DFT results

Formula	Symmetry	Functional	Result	measured
Na2BaNpBr8	P2/m, no. 10	r2SCAN+rVV10 shifted to the HSE06 gap	static index of refraction (electronic only) 1.81; optical dielectric constant 3.27; refractive index at 589 nm 1.89; zero-frequency electronic birefringence Δn(0) 0.044; birefringence (λ = 589 nm) 0.030; direct absorption onset at α = 1 μm⁻¹ 2.33 eV	-
BaEr2Si3O10	P21/m	r2SCAN shifted to the HSE06 gap	static index of refraction (electronic only) 1.71; optical dielectric constant 2.94; refractive index at 589 nm 1.73; zero-frequency electronic birefringence Δn(0) 0.021; birefringence (λ = 589 nm) 0.022; Abbe number 66	-
K2CuCl2F2	Cmce	r2SCAN shifted to the HSE06 gap	static index of refraction (electronic only) 1.60; optical dielectric constant 2.57; refractive index at 589 nm 1.63; zero-frequency electronic birefringence Δn(0) 0.073; birefringence (λ = 589 nm) 0.075; Abbe number 29	-
CsTl2YF6	R-3, no. 148	r2SCAN shifted to the HSE06 gap	static index of refraction (electronic only) 1.63; optical dielectric constant 2.67; refractive index at 589 nm 1.66; zero-frequency electronic birefringence Δn(0) 0.021; birefringence (λ = 589 nm) 0.023; Abbe number 38	-
Li2SrP2O7	R32, no. 155	r2SCAN shifted to the HSE06 gap	static index of refraction (electronic only) 1.51; optical dielectric constant 2.28; refractive index at 589 nm 1.52; zero-frequency electronic birefringence Δn(0) 0.000; birefringence (λ = 589 nm) 0.000; Abbe number 78	-
C28H24CoN18	P-1, no. 2	r2SCAN+rVV10 shifted to the HSE06 gap	static index of refraction (electronic only) 1.67; optical dielectric constant 2.80; refractive index at 589 nm 1.69; zero-frequency electronic birefringence Δn(0) 0.188; birefringence (λ = 589 nm) 0.201; Abbe number 49	-
Ca2PbUS6	R3, no. 146	r2SCAN shifted to the HSE06 gap + spin-orbit coupling	static index of refraction (electronic only) 2.73; optical dielectric constant 7.44; refractive index at 589 nm 3.25; zero-frequency electronic birefringence Δn(0) 0.031; birefringence (λ = 589 nm) 0.047; direct absorption onset at α = 1 μm⁻¹ 1.45 eV	-
BiIn2SbO8	Cmmm, no. 65	r2SCAN shifted to the HSE06 gap	static index of refraction (electronic only) 2.13; optical dielectric constant 4.54; refractive index at 589 nm 2.34; zero-frequency electronic birefringence Δn(0) 0.128; birefringence (λ = 589 nm) 0.130; direct absorption onset at α = 1 μm⁻¹ 1.99 eV	-
C9H10N4S2	P-1, no. 2	r2SCAN+rVV10 shifted to the HSE06 gap	static index of refraction (electronic only) 1.82; optical dielectric constant 3.33; refractive index at 589 nm 1.87; zero-frequency electronic birefringence Δn(0) 0.191; birefringence (λ = 589 nm) 0.207; Abbe number 24	-
Cr14MoO24	P-1, no. 2	r2SCAN+U shifted to the HSE06 gap	static index of refraction (electronic only) 2.37; optical dielectric constant 5.63; refractive index at 589 nm 2.69; zero-frequency electronic birefringence Δn(0) 0.129; birefringence (λ = 589 nm) 0.427; direct absorption onset at α = 1 μm⁻¹ 2.08 eV	-
K2Pt(CN)4	Pccn	r2SCAN shifted to the HSE06 gap	static index of refraction (electronic only) 1.72; optical dielectric constant 2.96; refractive index at 589 nm 1.78; zero-frequency electronic birefringence Δn(0) 0.132; birefringence (λ = 589 nm) 0.058; Abbe number 12	-
NaLiYCl5	C2/c, no. 15	r2SCAN+rVV10 shifted to the HSE06 gap	static index of refraction (electronic only) 1.66; optical dielectric constant 2.76; refractive index at 589 nm 1.69; zero-frequency electronic birefringence Δn(0) 0.020; birefringence (λ = 589 nm) 0.022; Abbe number 42	-
TaNbRu2Sb2	Pm, no. 6	r2SCAN shifted to the HSE06 gap	static index of refraction (electronic only) 4.14; optical dielectric constant 17.1; refractive index at 589 nm 5.32; zero-frequency electronic birefringence Δn(0) 0.002; birefringence (λ = 589 nm) 0.009; direct absorption onset at α = 1 μm⁻¹ 2.26 eV	-
Li2AgPtF8	Cmmm, no. 65	r2SCAN shifted to the HSE06 gap	static index of refraction (electronic only) 1.75; optical dielectric constant 3.07; refractive index at 589 nm 1.87; zero-frequency electronic birefringence Δn(0) 0.312; birefringence (λ = 589 nm) 0.508; Abbe number 4.4	-
ScInSe3	Cmc21, no. 36	r2SCAN+rVV10 shifted to the HSE06 gap	static index of refraction (electronic only) 2.87; optical dielectric constant 8.25; refractive index at 589 nm 3.45; zero-frequency electronic birefringence Δn(0) 0.222; birefringence (λ = 589 nm) 0.589; direct absorption onset at α = 1 μm⁻¹ 2.03 eV	-
marcasite-type RuP2	Pnnm, no. 58	r2SCAN shifted to the HSE06 gap	static index of refraction (electronic only) 3.90; optical dielectric constant 15.2; refractive index at 589 nm 4.72; zero-frequency electronic birefringence Δn(0) 0.371; birefringence (λ = 589 nm) 0.804; direct absorption onset at α = 1 μm⁻¹ 1.79 eV	-
ZnHfO3	R-3c	r2SCAN shifted to the HSE06 gap	static index of refraction (electronic only) 2.01; optical dielectric constant 4.03; refractive index at 589 nm 2.04; zero-frequency electronic birefringence Δn(0) 0.036; birefringence (λ = 589 nm) 0.038; Abbe number 42	-
johannsenite (CaMnSi2O6)	-	r2SCAN+U shifted to the HSE06 gap	static index of refraction (electronic only) 1.71; optical dielectric constant 2.91; refractive index at 589 nm 1.72; zero-frequency electronic birefringence Δn(0) 0.036; birefringence (λ = 589 nm) 0.037; Abbe number 62	refractive index 1.719 (johannsenite, at 589 nm, middle principal value)
PuBrF2	Cmcm, no. 63	r2SCAN shifted to the HSE06 gap	static index of refraction (electronic only) 1.81; optical dielectric constant 3.28; refractive index at 589 nm 1.85; zero-frequency electronic birefringence Δn(0) 0.195; birefringence (λ = 589 nm) 0.229; Abbe number 26	-
Cm4Zr3TiO14	R-3m, no. 166	r2SCAN shifted to the HSE06 gap	static index of refraction (electronic only) 2.11; optical dielectric constant 4.47; refractive index at 589 nm 2.16; zero-frequency electronic birefringence Δn(0) 0.019; birefringence (λ = 589 nm) 0.020; Abbe number 34	-
AgHfF6	Fm-3m, no. 225	r2SCAN shifted to the HSE06 gap	static index of refraction (electronic only) 1.53; optical dielectric constant 2.33; refractive index at 589 nm 1.63; direct absorption onset at α = 1 μm⁻¹ 2.50 eV; theoretical excess of the optical onset over the energy gap 0.24 eV; direct absorption onset at α = 10 μm⁻¹ 2.66 eV	-
MnCr2O4	Pnma, no. 62	r2SCAN+U shifted to the HSE06 gap	static index of refraction (electronic only) 2.20; optical dielectric constant 4.84; refractive index at 589 nm 2.26; zero-frequency electronic birefringence Δn(0) 0.058; birefringence (λ = 589 nm) 0.065; Abbe number 28	-
CuMg3Cl8	C2/m, no. 12	r2SCAN+rVV10 shifted to the HSE06 gap	static index of refraction (electronic only) 1.76; optical dielectric constant 3.09; refractive index at 589 nm 1.81; zero-frequency electronic birefringence Δn(0) 0.102; birefringence (λ = 589 nm) 0.132; Abbe number 12	-
BiMoO4F	P21/c	r2SCAN shifted to the HSE06 gap + spin-orbit coupling	static index of refraction (electronic only) 2.16; optical dielectric constant 4.67; refractive index at 589 nm 2.25; zero-frequency electronic birefringence Δn(0) 0.080; birefringence (λ = 589 nm) 0.094; Abbe number 19	-
BaPu(AsO4)2	C2/m, no. 12	r2SCAN shifted to the HSE06 gap	static index of refraction (electronic only) 1.74; optical dielectric constant 3.04; refractive index at 589 nm 1.77; zero-frequency electronic birefringence Δn(0) 0.070; birefringence (λ = 589 nm) 0.075; Abbe number 42	-
PbAcO2Br	I4mm, no. 107	r2SCAN+rVV10 shifted to the HSE06 gap	static index of refraction (electronic only) 2.13; optical dielectric constant 4.55; refractive index at 589 nm 2.20; zero-frequency electronic birefringence Δn(0) 0.050; birefringence (λ = 589 nm) 0.049; Abbe number 23	-
SrB2S4	Cccm, no. 66	r2SCAN shifted to the HSE06 gap	static index of refraction (electronic only) 2.16; optical dielectric constant 4.67; refractive index at 589 nm 2.22; zero-frequency electronic birefringence Δn(0) 0.138; birefringence (λ = 589 nm) 0.153; Abbe number 27	-
MnAl2I6Cl2	C2/m, no. 12	r2SCAN+U+rVV10 shifted to the HSE06 gap	static index of refraction (electronic only) 1.94; optical dielectric constant 3.78; refractive index at 589 nm 2.00; zero-frequency electronic birefringence Δn(0) 0.106; birefringence (λ = 589 nm) 0.120; Abbe number 24	-
Pb2Br3Cl	C2/m, no. 12	r2SCAN+rVV10 shifted to the HSE06 gap	static index of refraction (electronic only) 2.16; optical dielectric constant 4.67; refractive index at 589 nm 2.26; zero-frequency electronic birefringence Δn(0) 0.065; birefringence (λ = 589 nm) 0.075; Abbe number 17	-
YBeF5	C2/c, no. 15	r2SCAN shifted to the HSE06 gap	static index of refraction (electronic only) 1.37; optical dielectric constant 1.88; refractive index at 589 nm 1.38; zero-frequency electronic birefringence Δn(0) 0.014; birefringence (λ = 589 nm) 0.015; Abbe number 100	-
Nd2W3O12	C2/c, no. 15	r2SCAN shifted to the HSE06 gap	static index of refraction (electronic only) 1.99; optical dielectric constant 3.97; refractive index at 589 nm 2.03; zero-frequency electronic birefringence Δn(0) 0.057; birefringence (λ = 589 nm) 0.062; Abbe number 35	-
KNaTl2Cl4	P2/m, no. 10	r2SCAN+rVV10 shifted to the HSE06 gap	static index of refraction (electronic only) 1.85; optical dielectric constant 3.41; refractive index at 589 nm 1.89; zero-frequency electronic birefringence Δn(0) 0.029; birefringence (λ = 589 nm) 0.032; Abbe number 25	-